1. rhombohedral Mg2ZnCu3 [No. 166]: SevenNet-0 (machine-learned potential) cell volume per atom 15 Å³ per atom
2. tetragonal BaAl3Si [No. 107]: MS2 calculated E_g 0.0 eV
3. Ti2SnN [P63/mmc]: HSE06 hybrid DFT calculated E_g 0.0 eV
4. Cd3HgTe4 [R3m], +2.25% uniaxial strain along [1-100], other dimensions held: r2SCAN meta-GGA strain energy per atom 3.435 meV/atom, uniaxial tensile stress (negative in compression) 1.369 GPa
5. orthorhombic TiMo5CuAg [No. 25]: PET-MAD-S 1.6 (machine-learned potential) G_Hill 96.22 GPa, Young's modulus E in the Hill approximation 247.5 GPa, Poisson's ratio ν_H in the Hill approximation 0.286, v_L (polycrystal) 5.783 km s⁻¹, transverse sound velocity v_t of the polycrystalline aggregate 3.165 km s⁻¹, Debye temperature derived from elastic moduli 425.0 K
6. monoclinic Al6SbAs5 [No. 8]: MACE-MPA-0 (machine-learned potential) enthalpy of formation -0.2 eV atom⁻¹
7. In7As3Sb4 [R3m]: r2SCAN meta-GGA lowest Γ-point phonon frequency excluding acoustic modes (imaginary reported as negative) 21.89 1/cm, directionally averaged lattice thermal conductivity κ_L at 300 K 9.908 W/m-K, κ_ph(300 K) perpendicular to the c axis 10.56 W/m-K, lattice thermal conductivity κ_L along c at 300 K 8.600 W/m-K, lattice thermal conductivity (κ_xx + κ_yy + κ_zz)/3 at 300 K with one isotope per element 9.941 W/m-K
8. tetragonal ScAuAg [No. 107], -2% uniaxial strain along [110]: r2SCAN meta-GGA cell volume per atom 18 Å³ per atom
9. tetragonal Ag3Pt [No. 139]: r2SCAN meta-GGA 300 K lattice-scattering resistivity in the basal plane 2.568 μΩ cm, c-axis electron-phonon resistivity at 300 K 2.599 μΩ cm, total EPC strength λ 0.104, mean free path of electrons at 300 K 47.14 nm
10. tetragonal double perovskite Sr2CdWO6 [I4/m], at 6 GPa: r2SCAN+D3(BJ)-ATM lowest Γ-point phonon frequency excluding acoustic modes (imaginary reported as negative) -68.76 1/cm, average electronic part of the relative permittivity 4.354, polarization-averaged long-wavelength refractive index 2.087, birefringence (n_e − n_o) 0.011
11. monoclinic ordered LaAl0.25Ga0.75 [No. 8], +1% biaxial strain in the (001) plane: r2SCAN meta-GGA (remark: without LO-TO splitting) ω_max(Γ) 262 1/cm
12. Nb4CuGa [I422]: r2SCAN meta-GGA a 6.239 Å, c lattice constant 5.101 Å, mass density 8.446 g cm⁻³, mean nearest-neighbor separation 2.640 Å